DFT results

At the r2SCAN meta-GGA level, a dilute Mn solute in Pd4S (space group P-421c) (remark: it replaces Pd; with a chemical potential of -0.01 eV for the replaced atom) shows a solution enthalpy referenced to the pure solute element of -0.93 eV.

At the r2SCAN meta-GGA level, dilute C substituting for B in Nb2B3 (space group No. 63) (remark: with a chemical potential of -0.56 eV for the replaced atom) shows a solution enthalpy referenced to the pure solute element of 1.54 eV.

According to r2SCAN meta-GGA, the dilute limit of Nb doping in CsCl-type AlRu (remark: it replaces Al; with a chemical potential of -1.42 eV for the replaced atom) has a solution enthalpy referenced to the pure solute element of -1.65 eV.

At the r2SCAN meta-GGA level, the dilute limit of Co doping in alpha-Ta (remark: it replaces Ta) shows a solution enthalpy referenced to the pure solute element of 0.15 eV, a solution enthalpy at the solid solubility limit of 0.68 eV, a volume change ΔV of -7.3 Å³ per solute atom and an impurity moment μ_imp of 1.4 Bohr magnetons.

According to r2SCAN meta-GGA, the dilute limit of Cu doping in V2B3 (space group No. 63) (remark: it replaces V; with a chemical potential of -1.53 eV for the replaced atom) has a solution enthalpy referenced to the pure solute element of 1.53 eV.

According to r2SCAN meta-GGA, the dilute limit of Mn doping in AlTi3 (space group No. 59) (remark: it replaces Ti; with a chemical potential of -0.11 eV for the replaced atom) has a solution enthalpy referenced to the pure solute element of 0.13 eV.

At the r2SCAN meta-GGA level, dilute C substituting for B in alpha-WB (remark: with a chemical potential of -0.72 eV for the replaced atom) shows a solution enthalpy referenced to the pure solute element of 2.38 eV.

According to r2SCAN meta-GGA, the dilute limit of Cu doping in TaSiAs (space group No. 129) (remark: it replaces Si; with a chemical potential of -0.37 eV for the replaced atom) has a solution enthalpy referenced to the pure solute element of 0.23 eV.

At the r²SCAN+rVV10 level, dilute B substituting for Ge in Cu2GeTe3 (space group No. 44) (remark: with a chemical potential of -0.14 eV for the replaced atom) shows a solution enthalpy referenced to the pure solute element of 0.79 eV.

At the r2SCAN meta-GGA level, the dilute limit of Ni doping in Mo2C (space group No. 162) (remark: it replaces Mo; with a chemical potential of -0.02 eV for the replaced atom) shows a solution enthalpy referenced to the pure solute element of 0.86 eV.

According to r2SCAN meta-GGA, dilute B substituting for Ge in CrGe (space group No. 198) (remark: with a chemical potential of 0.0 eV for the replaced atom) has a solution enthalpy referenced to the pure solute element of 1.30 eV.

According to r2SCAN meta-GGA, the dilute limit of Si doping in fcc Au (remark: it replaces Au) has a solution enthalpy referenced to the pure solute element of 0.94 eV, a solution enthalpy at the solid solubility limit of 1.04 eV, a volume change ΔV of -2.0 Å³ per solute atom and a strongest solute–vacancy binding energy among neighboring sites of 0.22 eV.

According to r2SCAN meta-GGA, the dilute limit of Si doping in Hf6CO (space group No. 163) (remark: it replaces O; with a chemical potential of -5.67 eV for the replaced atom) has a solution enthalpy referenced to the pure solute element of 0.76 eV.

According to r2SCAN meta-GGA, the dilute limit of Co doping in MnHfSb2 (space group No. 164) (remark: it replaces Mn; with a chemical potential of -0.35 eV for the replaced atom) has a solution enthalpy referenced to the pure solute element of 0.52 eV.

At the r2SCAN meta-GGA level, the dilute limit of Sr doping in Al8Mn4Ho (space group No. 139) (remark: it replaces Ho; with a chemical potential of -1.66 eV for the replaced atom) shows a solution enthalpy referenced to the pure solute element of 0.00 eV.

At the r2SCAN meta-GGA level, the dilute limit of Nb doping in InCe3 (space group No. 221) (remark: it replaces Ce; with a chemical potential of -0.15 eV for the replaced atom) shows a solution enthalpy referenced to the pure solute element of 1.09 eV.

According to r2SCAN meta-GGA, the dilute limit of Sr doping in HfNi2Sb (space group No. 194) (remark: it replaces Hf; with a chemical potential of -1.78 eV for the replaced atom) has a solution enthalpy referenced to the pure solute element of -0.02 eV.

At the r2SCAN meta-GGA level, the dilute limit of Te doping in bcc Cr (remark: it replaces Cr) shows a solution enthalpy referenced to the pure solute element of 2.23 eV, a solution enthalpy at the solid solubility limit of 3.04 eV and a volume change ΔV of 6.2 Å³ per solute atom.

At the r2SCAN meta-GGA level, a dilute Cu solute in Co3B (space group Pnma) (remark: it replaces Co; with a chemical potential of 0.0 eV for the replaced atom) shows a solution enthalpy referenced to the pure solute element of 0.41 eV.

According to r2SCAN meta-GGA, the dilute limit of Ga doping in Ru2BaGe2 (space group No. 70) (remark: it replaces Ge; with a chemical potential of -1.17 eV for the replaced atom) has a solution enthalpy referenced to the pure solute element of -0.48 eV.

According to r2SCAN meta-GGA, a dilute Te solute in Ti4CN3 (space group Pm-3m) (remark: it replaces N; with a chemical potential of -2.98 eV for the replaced atom) has a solution enthalpy referenced to the pure solute element of 6.72 eV.

According to r2SCAN meta-GGA, a dilute Sn solute in YNi4As2 (space group P42/mnm) (remark: it replaces As; with a chemical potential of -0.96 eV for the replaced atom) has a solution enthalpy referenced to the pure solute element of 0.56 eV.

According to r2SCAN meta-GGA, a dilute Cu solute in Y5Ru2 (space group C2/c) (remark: it replaces Ru; with a chemical potential of -0.91 eV for the replaced atom) has a solution enthalpy referenced to the pure solute element of -0.18 eV.

According to r2SCAN meta-GGA, the dilute limit of Te doping in PdHf2Sb3 (space group No. 115) (remark: it replaces Pd; with a chemical potential of -1.09 eV for the replaced atom) has a solution enthalpy referenced to the pure solute element of -1.03 eV.